Calculated properties

Task: estimate the HSE06-D3(BJ)//r2SCAN+rVV10 with a CCSD(T) cluster correction result for the reaction O-Si(SiCl3)Cl2* + H2O → O-SiCl2(OH)* + SiHCl3 (co-reactant's ligand exchange; following O-H* + Si2Cl6 → O-Si(SiCl3)Cl2* + HCl; the grafted Si is bonded to one O of the surface; SiCl3 = trichlorosilyl) on hydroxylated α-cristobalite SiO₂(101) (single silanols, 4.9 OH/nm²) (cell area 1.63 nm²) (remark: not checked against measurements).
Answer: binding energy of the reactant to the surface (negative if bound) -0.67 eV

Q: What does HSE06-D3(BJ)//r2SCAN+rVV10 give for the reaction PH3(g) + Cl* → PH2* + HCl(g) (exchange with a surface group; the two bonds swap partners) at a surface Ge atom on Cl-covered Ge(001)-2×1 (2.56 nm² cell) (remark: not checked against measurements)?
A: The E_ads of the unreacted molecule (negative = bound) is -0.19 eV, the energy of reaction between isolated reactants and isolated products is 0.03 eV, the reaction energy excluding product desorption (separated reactants to adsorbed products) is -0.06 eV and the E_des of the gaseous product is 0.08 eV.

Q: What does RPBE//r2SCAN+rVV10 give for the reaction O-TiCl3* + H2O → O-TiCl2(OH)* + HCl (co-reactant's ligand exchange; following O-H* + TiCl4 → O-TiCl3* + HCl; the grafted Ti is bonded to one O and two OH of the surface) on hydroxylated α-Al₂O₃ (0001) with a bridging OH density of 15.3 nm⁻² (cell area 1.37 nm²) (remark: not checked against measurements)?
A: The binding energy of the reactant to the surface (negative if bound) is -0.34 eV, the E(separated products) − E(separated reactants) is 0.15 eV, the energy change on going from infinitely separated reactants to surface-bound products, before any desorb is -0.05 eV and the desorption energy E_des of the gaseous product is 0.20 eV.

Q: What does rev-vdW-DF2//r2SCAN+rVV10 give for the reaction Si-H* + SiH3(NiPr2) → Si-SiH3* + HNiPr2 (ligand exchange on a hydrogen-ended surface) on Si(110) whose outermost Si atoms each hold one H (1.25 nm² supercell) (remark: not checked against measurements)?
A: The E_ads of the unreacted molecule (negative = bound) is -0.43 eV, the energy of reaction between isolated reactants and isolated products is 0.04 eV, the reaction energy excluding product desorption (separated reactants to adsorbed products) is -0.26 eV and the E_des of the gaseous product is 0.30 eV.

Task: estimate the RPBE//r2SCAN+rVV10 result for the reaction N-H* + SiH2Me2 → N-SiHMe2* + H2 (first ligand exchange) on β-Si₃N₄(0001) terminated with 6.0 NH₂ and 6.0 NH groups per nm² (cell area 1.50 nm²) (remark: not checked against measurements).
Answer: binding energy of the reactant to the surface (negative if bound) 0.18 eV, E(separated products) − E(separated reactants) -0.04 eV, reaction energy from separated reactants to separated products at the most favorable site found -0.14 eV, energy change on going from infinitely separated reactants to surface-bound products, before any desorb -0.02 eV and desorption energy E_des of the gaseous product -0.02 eV